crystal  symmetry  system  method  result
MgB2O4 (magnesium metaborate)  Cmce  -  r²SCAN  shear modulus 131 GPa; Young's modulus 309 GPa
Mo2SrO6  P21/m  -  r²SCAN  energy of formation -2.29 eV per atom
Ta4Mn5CoAl2  C2/m  double counting: fixed, kelvin: 600  r²SCAN+DMFT at 600 K with a fixed double counting, paramagnetic  paramagnet's gap by DMFT 0.0 eV; largest instantaneous local moment along one axis by DMFT 2.33 μB
Co2Sb2O5  I41/a  -  r²SCAN+U+rVV10  volume 13.7 Å³ per atom